1. Mn₂BiSbSe₄I₂ in Cm, monoclinic: GGA-PBEsol mean Sb–neighbor distance (5 nearest neighbors) 2.858 Å, mean Bi–neighbor distance (5 nearest neighbors) 2.926 Å